Simulation summary

Task: estimate the HSE06+D3 result for delta-SnAu (P6₃/mmc).
Answer: lattice parameter a 4.284 angstrom and c lattice constant 5.520 angstrom
Experiment gives it a = 4.323, c = 5.517 Å (δ).